Computed values

Formula, System, Functional, Remark, Result
silicon (100) surface in the 2×1 reconstruction with one chlorine atom bonded to each dimer atom, "Ru atom (bonded to 4 O) of intact adsorbed RuO4, 0.85 nm⁻² coverage", r2SCAN on r2SCAN+rVV10 geometries, "at best metastable, as a reacted form is lower; a bond of the surface opens", Q_Bader of Ru (ground state) 1.88 e
a-SiO2 (4.1 OH/nm²), "reaction O-[C5H15N2Si]* + Ru(EtCp)2 → O-Ru(EtCp)* + [C5H15N2Si]EtCp (Ru(EtCp)2 = bis(ethylcyclopentadienyl)ruthenium) at a full inhibitor layer of tris(dimethylamino)(methyl)silane (bound by SiMe(NMe2)3 + H* → SiC5H15N2* + C2H7N; 1.4 per nm²), less one molecule per cell,, 1.45 nm² supercell", r2SCAN+rVV10, "not checked against measurements; from a constrained structure, not a true saddle; one patch of a glass that a learned potential made; the slab has a lower form", energy of the transition state with respect to the separated reactants 4.07 eV; activation energy from the adsorbed state 5.23 eV
bare (-111) surface of monoclinic HfO2, "ligand transfer O* + MoF6 → O-MoF5* + F*, which hands F to a top Hf atom (originally bonded to 6 O), 1.31 nm² surface cell", transition-state theory on r2SCAN+rVV10, not checked against measurements; a higher saddle may lie on the way, log10 of the kinetic constant in s⁻¹ for the adsorbed molecule passing over the barrier at 150 °C 10.8; log10 of the kinetic constant in s⁻¹ for the adsorbed molecule passing over the barrier at 250 °C 11.1; log10 of the kinetic constant in s⁻¹ for the adsorbed molecule passing over the barrier at 350 °C 11.4
amorphous InGaZnO4, "O atom (bonded to 4 In; 3.06 Å from the defect) at interstitial H (charge +1; as a hydroxyl; nearest metals Ga at 2.3 Å, Zn at 2.5 Å, Zn at 2.5 Å, In at 2.6 Å and Zn at 2.7 Å)", DFT-r2SCAN, "not checked against measurements; a learned potential made the glass; without the cell's charged background, about 0.2 eV higher per unit of positive charge; with the core hole its sign may differ", "ΔEB(O 1s, initial state) with respect to the pristine-film O average 0.04 eV; initial-state O 1s core-level binding energy shift relative to the same atom in the defect-free structure 0.04 eV"
"vacancy-compensated Ga-doped Pca2₁ Hf0.75Zr0.25O2, Ga on 6.25% of cation sites and vacancies on 1.56% of O sites", "zero pressure, one Hf23Zr7Ga2O63 SQS", DFT-r2SCAN, not checked against measurements, average high-frequency dielectric constant ε∞ 4.72
otherwise H-covered 4H-SiC(000-1) with bilayer steps, "reaction Si2H6(g) → SiH3* + SiH3* (dissociative adsorption; SiH3 goes to the C atom and SiH3 to the Si atom) at an atom of a step's edge and a top atom bonded to it (bare Si and bare C), 2.62 nm² cell", transition-state theory on RPBE//r2SCAN+rVV10, r2SCAN+rVV10 missed its lab check on barriers, "lg(r/s⁻¹) per free surface site, gas → TS, 1 Torr, 1100 °C -0.5; lg(r/s⁻¹) per free surface site, gas → TS, 1 Torr, 1350 °C -0.2; lg(r/s⁻¹) per free surface site, gas → TS, 1 Torr, 1600 °C 0.1"
wurtzite Al0.75Sc0.25N with 2.08% Mg on the cation sublattice and 2.08% O on the anion sublattice, "σ = 0, Al35Sc12MgN47O SQS (one configuration), homogeneous P reversal, wurtzite → h-BN-like → inverted wurtzite", HSE06 on r2SCAN+rVV10 geometries, not checked against measurements, switching barrier Eb 118.7 meV per formula unit
the reaction CH2CHCH(CH2)O* → CH2CH(O)CHCH* + H* on Mo(110), -, optB88-vdW//rev-vdW-DF2, not checked against measurements, energy of reaction with all species adsorbed separately -0.57 eV
*CHC → *C2 + *H over Ru(10-11), -, RPBE//rev-vdW-DF2, not checked against measurements, energy of reaction with all species adsorbed separately 0.49 eV
polar o-phase (Pca21) ZrO2 (111) film with 2 layers of metal ions and vacuum on both sides, "polar axis [001], coverage of 4 H2O per 46 Å² on each face, with 1 H⁺ per 46 Å² shifted from the positive face to the negative face", r2SCAN+rVV10, not checked against measurements, surface stress f along the 7.17 Å cell axis (f > 0 for tension) 0.71 N/m; surface stress in the in-plane direction orthogonal to the 7.17 Å edge of the surface cell (positive values tensile) 0.76 N/m; magnitude of the surface stress fxy (x along the 7.17 Å cell edge) 0.03 N/m
"isolated K atom on substrate-free 1H-NbS2 single layer with a through-thickness S divacancy, one S atom missing from each face at the same lateral site", relaxed adsorption geometry, rev-vdW-DF2, the same calculation in r2SCAN+rVV10 missed its lab check, distance from the sheet's mid-plane 3.34 Å
F solute atom at the Σ3 (111) symmetric tilt grain boundary about [1-10] in fcc Rh, "most stable site, solute coverage of 1 atom per 0.75 nm²", DFT-r2SCAN, -, nearest Rh neighbour distance from the F solute 2.31 Å; Q_Bader(F solute) -0.69 e; site volume of the F solute from Voronoi tessellation 13.7 Å³
gas-phase reaction e + RuO2F → RuOF + O⁺ + 2e, -, B2GP-PLYP-D3(BJ)//ωB97X-D3(BJ), not checked against measurements; a ground state's spin is unsure; spin-contaminated, thermochemical threshold Eth(0 K) 18.72 eV
pristine Cu(111), "reaction C6H6N* + H2O → aniline + OH* at a full inhibitor layer of aniline (bound by aniline → C6H6N* + ½ H2; 5.4 per nm²), lateral cell area 1.48 nm², under 10 Pa of gas", transition-state theory on optB88-vdW//r2SCAN+rVV10, r2SCAN+rVV10 missed its lab check on layers' densities and losses; the loss may only thin the layer; the reference surface relaxed to a lower form, "log10 of net reaction events per site per second at 150 °C, disregarding competing reactions -1.5; log10 of net reaction events per site per second at 250 °C, disregarding competing reactions -1.0; log10 of net reaction events per site per second at 350 °C, disregarding competing reactions -0.7; log10 of net reaction events per site per second at 450 °C, disregarding competing reactions -0.5"
gas-phase dissociation InMe2I⁺ → InMe2⁺ + I, -, ωB97M-V//ωB97X-D3(BJ), not checked against measurements, dissociation energy at 0 K 0.50 eV
Ni substituting for Al at the Σ5 (210)[001] symmetric tilt grain boundary in NiAl with the CsCl structure, 0.73 nm² per antisite atom, RPBE, not checked against measurements, "embrittling potency per antisite atom in the Rice-Wang model, in the sign convention negative = embrittler and positive = cohesion enhancer, antisite atom not moved from its as-cleaved site 0.64 eV"